* Ge2 Pb1 S1 Se3 Sn1 [Cm, monoclinic]: GLLB-SC hole eff. mass (directional harmonic avg.) 0.795 m_e
* Al1 Bi1 La1 O6 Sc1 [R3, rhombohedral]: AM05 (remark: doubtful) hole eff. mass (directional harmonic avg.) 2.622 m_e
* ordered AlAs₀.₅Sb₀.₅ [P3m1, trigonal]: PBEsol (remark: doubtful: the gap is so narrow that the bands may be inverted) hole eff. mass (directional harmonic avg.) 0.222 m_e
* Cu1 Na3 O2 [R-3c, rhombohedral]: PBEsol+U (remark: doubtful) hole eff. mass (directional harmonic avg.) 2.916 m_e